Calculated properties

r²SCAN+rVV10 run on TiHf3S2Se6 (C2/m, no. 12), neutral point defect V_{S}, 36-atom supercell, elemental reference states (remark: doubtful: it includes the strain energy of another functional's geometry) finished: energy of formation = 3.8 eV
HSE06 run on NiSr2Ge2 (C2/m, no. 12), neutral point defect V_{Sr} (8-fold site), 30-atom supercell, elemental reference states (remark: doubtful: it includes the strain energy of another functional's geometry) finished: energy of formation = 2.4 eV
OFR2 run on Ga5Mg (R32, no. 155), neutral point defect V_{Mg}, in the gallium-rich limit, using a cell of 24 atoms (remark: doubtful: it includes the strain energy of another functional's geometry) finished: energy of formation = 0.8 eV
PBEsol run on Hg2Cd2STe3 (Pmm2, no. 25), neutral point defect V_{Te} (site 2 of 3), 32-atom supercell, elemental reference states finished: energy of formation = 1.7 eV
r2SCAN run on Cu2LiCsBr4 (I222, no. 23), neutral point defect Cs_{i}, 32-atom supercell, elemental reference states finished: energy of formation = 0.0 eV
BLYP run on V2TiTa3C6 (P3m1, no. 156), neutral point defect v_{Ta} (site 3 of 3), 48-atom supercell, elemental reference states (remark: doubtful: it includes the strain energy of another functional's geometry) finished: energy of formation = 2.7 eV
AM05 run on Sc2Se3 (C2/c, no. 15), neutral point defect Se_{i}, in the selenium-rich limit, using a cell of 30 atoms (remark: doubtful: it includes the strain energy of another functional's geometry) finished: energy of formation = 0.9 eV
vdW-DF-cx run on Mg3ZrIr4 (Im-3m), neutral Ir-on-Zr antisite, 32-atom cell, from the pure elements (remark: doubtful: it includes the strain energy of another functional's geometry) finished: energy of formation = 3.5 eV
r2SCAN run on Ga8P3As5 (Cm, no. 8), neutral point defect V_{As} (site 5 of 5), 32-atom supercell, elemental reference states finished: energy of formation = 3.4 eV
SG4 run on Ge11Si (R3, no. 146), neutral point defect V_{Ge} (site 6 of 7), in the silicon-rich limit, using a cell of 48 atoms (remark: doubtful: it includes the strain energy of another functional's geometry) finished: energy of formation = 2.4 eV
N12 run on Ba8Bi5Se (I-4), neutral Ba vacancy (9-fold site), 28-atom cell, from the pure elements (remark: doubtful: it includes the strain energy of another functional's geometry) finished: energy of formation = 2.8 eV
PBEsol run on WInO4F (C2/m, no. 12), neutral point defect V_{W}, 42-atom supercell, elemental reference states (remark: doubtful: this method may have relaxed the cell to another structure than the given one) finished: energy of formation = 17.6 eV